| Compound | System | Method | Remark | Soft-mode wavenumber along a [cm^-1] | Soft-mode frequency (E ∥ b) [cm^-1] | Soft-mode frequency along the c axis [cm^-1] | Relative weight of the soft mode in the phonon part of the permittivity (E ∥ a) | Relative contribution of the soft mode to the lattice dielectric constant along b | Relative weight of the soft mode in the phonon part of the permittivity (E ∥ c) |
|---|---|---|---|---|---|---|---|---|---|
| Zr-doped anatase TiO2 (1 Zr replacing Ti per 8 f.u.) | (001) film at +2% biaxial strain, space group P2, the ideal anatase cell's axes a ≤ b | PBEsol | the same calculation in r2SCAN+rVV10 missed its lab check; the cell is polar, so this may be a frozen ferroelectric's response; r2SCAN+rVV10 missed a lab check of how strain shifts anatase's soft mode | 211 | 211 | 123 | 0.14 | 0.14 | 0.17 |